{"compound": "tetragonal intermetallic Ag4Cu", "space_group": "I4/m", "system": "(100) surface, d_slab = 9.5 Å", "method": "DFT-r2SCAN", "γ_surf [J/m^2]": 1.19}
{"compound": "NbRh2Zn", "space_group": "I4/mmm", "method": "DFT-PBEsol", "elastic-constant Debye temperature T_D [K]": 385.1}
{"compound": "trigonal intermetallic Cu2Au7", "space_group": "P-31m", "method": "DFT-PBEsol", "cell volume per atom [Å^3/atom]": 16.2}
{"compound": "rhombohedral Ca3NiMnO6 (calcium nickel manganese oxide)", "space_group": "R-3c", "method": "PBEsol+U", "remark": "not the ground state", "magnetization M [μ_B/atom]": 0.45}
{"compound": "sodium tin bromide (NaSnBr3)", "system": "freestanding sheet", "method": "DFT-r2SCAN", "valence band maximum below the vacuum level [eV]": 6.53}
{"compound": "orthorhombic Sc2Pt3IrGe4 (scandium platinum iridium germanide)", "space_group": "C222", "system": "Al-for-Ge substitution (site 1 of 3), sublattice concentration 1/12", "method": "DFT-r2SCAN", "ΔE_sub [eV]": -1.19}
{"compound": "WMoS2Se2", "space_group": "Pmn21", "system": "Sc substituting for W, 1 in 4", "method": "rVV10", "remark": "doubtful: the cell isn't fully relaxed", "ΔE_sub [eV]": -0.36}
{"compound": "Sr2SbBr", "space_group": "I41/amd", "system": "(100) surface, 9.7 Å film", "method": "DFT-r2SCAN", "γ_surf [J/m^2]": 0.37}
{"compound": "intermetallic WCr", "system": "thin (001)-oriented layer, ≈12 Å thick, W → Mo substitution at the outermost W sites", "method": "DFT (LDA)", "computed band gap [eV]": 0.00}
{"compound": "L12 Ni3Sn", "space_group": "Pm-3m", "system": "Zr-for-Ni substitution, sublattice concentration 1/24", "method": "mBEEF", "density of states N(E) averaged over approximately E_F ± 0.4 eV [states/eV per atom]": 0.644}
{"compound": "Mo2Ru3Co3", "space_group": "P-6m2", "method": "OFR2", "density of states N(E) averaged over approximately E_F ± 0.4 eV [states/eV per atom]": 0.926}
{"compound": "orthorhombic intermetallic MnCuZn2", "space_group": "Pmmm", "method": "DFT-PBEsol", "remark": "doubtful: the cells may differ in a second way, such as a distortion that only some of them made, so their differences needn't come from the stated change", "magnetization M [μ_B/atom]": 0.65}
{"compound": "HfZrCoAs", "space_group": "P21/m", "method": "DFT-r2SCAN", "cell volume per atom [Å^3/atom]": 17.3}
{"compound": "rhombohedral RbBS2", "space_group": "R-3c", "system": "(11-20) surface, d_slab = 7.9 Å", "method": "HISS+SOC", "conduction band minimum below the vacuum level [eV]": 0.70}
{"compound": "Zr4C2SbS", "space_group": "P-6m2", "method": "DFT-HSE06", "density of states N(E) averaged over approximately E_F ± 0.4 eV [states/eV per atom]": 0.315}
{"compound": "triclinic Ga5PAs2Sb2", "space_group": "P1", "system": "neutral vacant As site (site 1 of 2), 30 atoms per supercell, pure elements as reference", "method": "DFT-PBEsol", "remark": "doubtful", "defect formation enthalpy ΔH_f [eV]": 2.91}